Calculated properties

| Compound | Space group | Method | Result |
|---|---|---|---|
| La4Ag2O | I4/mmm | DFT (r2SCAN) | elastic constant (C11) 93.2 GPa; elastic constant (C12) 38.8 GPa; elastic constant (C13) 50.4 GPa; elastic constant (C33) 89.6 GPa; elastic constant (C44) 13.4 GPa; elastic constant (C66) 28.5 GPa |
| rhombohedral TlGdTe2 | R-3m | r2SCAN+rVV10 | elastic constant (C11) 62.7 GPa; elastic constant (C12) 17.0 GPa; elastic constant (C13) 25.3 GPa; elastic constant (C33) 56.6 GPa; elastic constant (C44) 29.2 GPa; elastic constant (C14) 12.8 GPa |
| triclinic C11H20N2O4 | P-1 | r2SCAN+rVV10 | elastic constant (C45) -0.2 GPa; elastic constant (C46) 0.0 GPa; elastic constant (C56) 1.0 GPa |
| tetragonal Cu2TaSe4 | P-42m | r2SCAN+rVV10 | elastic constant (C11) 86.0 GPa; elastic constant (C12) 17.5 GPa; elastic constant (C13) 13.3 GPa; elastic constant (C33) 23.1 GPa; elastic constant (C44) 6.1 GPa; elastic constant (C66) 23.5 GPa |
| monoclinic AgInTeS | Cc | r2SCAN+rVV10 | elastic constant (C44) 22.0 GPa; elastic constant (C55) 20.7 GPa; elastic constant (C66) 8.8 GPa; elastic constant (C15) -2.7 GPa; elastic constant (C25) 2.0 GPa; elastic constant (C35) -1.5 GPa |
| monoclinic LiTi2O4 | C2/m | r2SCAN+U | elastic constant (C46) 9.1 GPa |
| hexagonal Mg4Pd2GaAl | P-6m2 | DFT (r2SCAN) | elastic constant (C11) 159 GPa; elastic constant (C12) 76.0 GPa; elastic constant (C13) 42.2 GPa; elastic constant (C33) 110 GPa; elastic constant (C44) 47.9 GPa |
| GdWN3 | P21/m | DFT (r2SCAN) | elastic constant (C46) -8.3 GPa |
| Ta8NbMo2 | C2/m | DFT (r2SCAN) | elastic constant (C44) 67.9 GPa; elastic constant (C55) 76.2 GPa; elastic constant (C66) 62.9 GPa; elastic constant (C15) -5.4 GPa; elastic constant (C25) -9.0 GPa; elastic constant (C35) 2.3 GPa |
| Cr6GaAs | R-3 | DFT (r2SCAN) | elastic constant (C11) 177 GPa; elastic constant (C12) 62.4 GPa; elastic constant (C13) 27.9 GPa; elastic constant (C33) 206 GPa; elastic constant (C44) 45.2 GPa; elastic constant (C14) 0.8 GPa |
| orthorhombic Sr2ZnBiSb | Cmc21 | r2SCAN+rVV10 | elastic constant (C11) 83.3 GPa; elastic constant (C12) 29.2 GPa; elastic constant (C13) 26.2 GPa; elastic constant (C22) 62.4 GPa; elastic constant (C23) 24.9 GPa; elastic constant (C33) 35.4 GPa |
| monoclinic Ba3LaAg4 | Pm | DFT (r2SCAN) | elastic constant (C46) 2.2 GPa |
| monoclinic La2Ru2B2C | C2/m | DFT (r2SCAN) | elastic constant (C46) -1.1 GPa |
| Pr2Mn3Cu9As7 | P-6 | DFT (r2SCAN) | elastic constant (C11) 165 GPa; elastic constant (C12) 72.5 GPa; elastic constant (C13) 66.9 GPa; elastic constant (C33) 182 GPa; elastic constant (C44) 39.2 GPa |
| rhombohedral Sc4Ru2ZnSn | R-3m | DFT (r2SCAN) | elastic constant (C11) 179 GPa; elastic constant (C12) 93.3 GPa; elastic constant (C13) 83.8 GPa; elastic constant (C33) 179 GPa; elastic constant (C44) 38.7 GPa; elastic constant (C14) -9.3 GPa |
| tetragonal Y5Ru4Pd | P4/mmm | DFT (r2SCAN) | elastic constant (C11) 206 GPa; elastic constant (C12) 68.1 GPa; elastic constant (C13) 70.9 GPa; elastic constant (C33) 197 GPa; elastic constant (C44) 37.6 GPa; elastic constant (C66) 38.6 GPa |